Computed values

formula	symmetry	theory	ratio of the resistivity along the least conductive direction to that along the most conductive	minimum eigenvalue of the electron-phonon resistivity tensor ρe-ph at 300 K [uOhm cm]	300 K nanowire resistivity for a square cross section 8 nm on a side [uOhm cm]	electron momentum relaxation time at 300 K (Drude model) [fs]	unscreened plasma energy ħω_p calculated with the PBEsol functional [eV]	Ziman resistivity ρe-ph at T = 77 K [uOhm cm]
Th2CN	R-3m	GGA-PBEsol	1.22	24.76	43.0	7.8	4.71	2.54